First-principles data

Calculations on a C atom (bonded to 2 H, C and Al; one of 3 alike) of intact adsorbed AlEt3 on amorphous SiO2 with 4.1 Si-CH3 groups/nm² (areal coverage of 0.69 per square nanometer) with HSE06 ΔSCF on r²SCAN+rVV10 geometries (remark: its lab check passed, but had no case like this; one small patch, and a learned potential made the glass; at best metastable, as a reacted form is lower) yield a core-level C 1s binding energy (from the vacuum level of the adsorbate-free surface, calibrated to one measured line) of 287.66 eV.